Simulation summary

| crystal | functional | adsorption energy of oxygen at a coverage of 1/4 ML [eV] | differential O chemisorption energy (1/4 → 1/2 ML) [eV] | adsorption energy of oxygen on increasing the coverage from 1/2 to 1 ML [eV] | perpendicular O–substrate stretch at θ = 1/4 ML [1/cm] |
|---|---|---|---|---|---|
| O-covered Be(0001) under a strain of -4.5% | PET-MAD (a learned potential) | -4.22 | -3.62 | -0.717 | 547 |
| O-covered Co(0001) under a strain of +7% | PET-MAD (a learned potential) | -4.42 | -3.82 | -3.10 | 485 |
| O adsorbed on monolayer Be on Ni(111) | PET-MAD (a learned potential) | -5.62 | -5.77 | -5.20 | 490 |
| oxygen on Ta(110) at -1% strain | PET-MAD (a learned potential) | -6.31 | -5.77 | -4.93 | 527 |